{"formula": "CuSr2LiSb2", "sg": "No. 187", "xc": "PET-MAD-S 1.6 (machine-learned potential)", "frequency of the lowest Γ-point optical mode (negative values denote imaginary frequencies) [cm-1]": 71.47, "κ_l,avg (300 K) [W m-1 K-1]": 2.944, "κ_L (⊥ c, 300 K) [W m-1 K-1]": 3.271, "lattice thermal conductivity in the c direction at room temperature [W m-1 K-1]": 2.290, "direction-averaged lattice contribution to the thermal conductivity at room temperature with every element isotopically pure [W m-1 K-1]": 2.994}
{"formula": "rhombohedral lanthanum gallium oxide", "sg": "No. 167", "case": "under 10 GPa pressure", "xc": "GGA-PBEsol", "frequency of the lowest Γ-point optical mode (negative values denote imaginary frequencies) [cm-1]": 16.89}
{"formula": "ZnPb7Te8", "sg": "No. 47", "xc": "GFN1-xTB (tight binding)", "frequency of the lowest Γ-point optical mode (negative values denote imaginary frequencies) [cm-1]": 20.89}
{"formula": "CaY2SnO6", "sg": "R3", "case": "+4.5% biaxial strain in the (10-10) plane", "xc": "MACE-MPA-0 (machine-learned potential)", "frequency of the lowest Γ-point optical mode (negative values denote imaginary frequencies) [cm-1]": 121.0}
{"formula": "Fe3Co2", "sg": "No. 12", "case": "-2.4% equibiaxial strain in (001)", "xc": "PET-OMat-S (machine-learned potential)", "frequency of the lowest Γ-point optical mode (negative values denote imaginary frequencies) [cm-1]": 154.5}
{"formula": "Sn2GeSi5", "sg": "No. 35", "xc": "r²SCAN", "frequency of the lowest Γ-point optical mode (negative values denote imaginary frequencies) [cm-1]": 73.04}
{"formula": "TiZr2Zn3", "sg": "P4/mmm", "xc": "GGA-PBEsol", "frequency of the lowest Γ-point optical mode (negative values denote imaginary frequencies) [cm-1]": 105.6}
{"formula": "LiBSiS4", "sg": "No. 82", "xc": "SevenNet-l3i5 (machine-learned potential)", "frequency of the lowest Γ-point optical mode (negative values denote imaginary frequencies) [cm-1]": 122.3}
{"formula": "TiSi5C6", "sg": "P3m1", "xc": "HISS", "frequency of the lowest Γ-point optical mode (negative values denote imaginary frequencies) [cm-1]": 87.56}
{"formula": "CoNiO2", "sg": "No. 166", "case": "+3.6% equibiaxial strain in (0001)", "xc": "LDA", "frequency of the lowest Γ-point optical mode (negative values denote imaginary frequencies) [cm-1]": 182.9}
{"formula": "Zn2Si", "sg": "No. 71", "xc": "GGA-PBEsol", "frequency of the lowest Γ-point optical mode (negative values denote imaginary frequencies) [cm-1]": 74.92}
{"formula": "WC-type molybdenum monophosphide", "xc": "HSE06", "frequency of the lowest Γ-point optical mode (negative values denote imaginary frequencies) [cm-1]": 421.4}
{"formula": "zinc telluride (ZnTe)", "sg": "No. 181", "case": "under uniaxial strain of +0.75% in the [0001] direction", "xc": "Stillinger-Weber (force field)", "remark": "doubtful: it relaxed to a cell whose proportions differ from the given one's by over 8%", "frequency of the lowest Γ-point optical mode (negative values denote imaginary frequencies) [cm-1]": 56.81}
{"formula": "PtTa", "sg": "No. 63", "case": "+1.5% equibiaxial strain in (010)", "xc": "r²SCAN", "frequency of the lowest Γ-point optical mode (negative values denote imaginary frequencies) [cm-1]": 77.47}
{"formula": "NbTlO4", "sg": "No. 30", "xc": "r²SCAN", "frequency of the lowest Γ-point optical mode (negative values denote imaginary frequencies) [cm-1]": 88.37, "mean clamped-ion dielectric constant": 5.766, "long-wavelength index of refraction (isotropic average)": 2.401}
{"formula": "Zn6Au2CuNb3", "sg": "No. 65", "case": "under uniaxial strain of -3.6% in the [010] direction", "xc": "CHGNet 0.3.0 (machine-learned potential)", "frequency of the lowest Γ-point optical mode (negative values denote imaginary frequencies) [cm-1]": 31.81}
{"formula": "AgLuFr2Br6", "sg": "No. 225", "case": "uniaxial ε_[110] = +1.5%, ε_⊥ = 0", "xc": "r²SCAN", "frequency of the lowest Γ-point optical mode (negative values denote imaginary frequencies) [cm-1]": 23.13, "mean clamped-ion dielectric constant": 3.400, "long-wavelength index of refraction (isotropic average)": 1.844}
{"formula": "Zr4CN", "sg": "Cmmm", "xc": "PET-OMAD-S (machine-learned potential)", "frequency of the lowest Γ-point optical mode (negative values denote imaginary frequencies) [cm-1]": 38.64}
{"formula": "Hg2Ca2SiGe", "sg": "No. 187", "xc": "HSE06", "frequency of the lowest Γ-point optical mode (negative values denote imaginary frequencies) [cm-1]": -60.99}
{"formula": "Mo2LaSi2C", "sg": "No. 123", "case": "under uniaxial strain of +0.8% in the [110] direction", "xc": "PET-OMAD-S (machine-learned potential)", "frequency of the lowest Γ-point optical mode (negative values denote imaginary frequencies) [cm-1]": 109.2}
{"formula": "dibarium germanate (Ba2GeO4)", "sg": "No. 139", "case": "uniaxial ε_[001] = +2%, ε_⊥ = 0", "xc": "HISS", "frequency of the lowest Γ-point optical mode (negative values denote imaginary frequencies) [cm-1]": 104.1}
{"formula": "Zr3S5Te", "sg": "No. 156", "xc": "rVV10", "frequency of the lowest Γ-point optical mode (negative values denote imaginary frequencies) [cm-1]": 21.96}
{"formula": "CdZnMg2Te4", "sg": "No. 82", "xc": "r²SCAN", "frequency of the lowest Γ-point optical mode (negative values denote imaginary frequencies) [cm-1]": 49.40, "mean clamped-ion dielectric constant": 6.121, "long-wavelength index of refraction (isotropic average)": 2.474, "Δn (n_e − n_o)": 0.012}
{"formula": "Ge5C3", "sg": "No. 8", "case": "+1% equibiaxial strain in (001)", "xc": "PET-OMat-S (machine-learned potential)", "frequency of the lowest Γ-point optical mode (negative values denote imaginary frequencies) [cm-1]": 81.11}
{"formula": "GaIn3Se4", "sg": "No. 160", "case": "under uniaxial strain of +0.8% in the [11-20] direction", "xc": "MACE-MPA-0+D3(BJ) (machine-learned potential)", "frequency of the lowest Γ-point optical mode (negative values denote imaginary frequencies) [cm-1]": 17.59}
{"formula": "BiLi2NaBr6", "sg": "No. 148", "case": "+0.75% equibiaxial strain in (0001)", "xc": "GGA-PBEsol", "frequency of the lowest Γ-point optical mode (negative values denote imaginary frequencies) [cm-1]": 48.18, "mean clamped-ion dielectric constant": 3.801, "long-wavelength index of refraction (isotropic average)": 1.950, "Δn (n_e − n_o)": -0.225}
{"formula": "Y2SSe2", "sg": "No. 166", "case": "lattice parameters set to Bi2SSe2 values", "xc": "LDA", "frequency of the lowest Γ-point optical mode (negative values denote imaginary frequencies) [cm-1]": 57.38}
{"formula": "Rb2CdF2Cl2", "sg": "I4/mmm", "case": "at 4.5 GPa", "xc": "vdW-DF3-opt2", "frequency of the lowest Γ-point optical mode (negative values denote imaginary frequencies) [cm-1]": 59.72}
{"formula": "Nb2AsP", "sg": "No. 7", "xc": "r²SCAN", "frequency of the lowest Γ-point optical mode (negative values denote imaginary frequencies) [cm-1]": 142.6}
{"formula": "HgBeGe2P4", "sg": "No. 82", "xc": "r²SCAN", "frequency of the lowest Γ-point optical mode (negative values denote imaginary frequencies) [cm-1]": 76.38}
{"formula": "EuLaZn3In", "sg": "P3m1", "xc": "r²SCAN", "frequency of the lowest Γ-point optical mode (negative values denote imaginary frequencies) [cm-1]": 46.17}
{"formula": "Mo5Ta", "sg": "No. 12", "xc": "EAM (force field)", "frequency of the lowest Γ-point optical mode (negative values denote imaginary frequencies) [cm-1]": 135.4}